Calculated properties

[LDA] NbVAu2Al2 (C2/m, No. 12): magnetic moment per atom = 0.25 μB per atom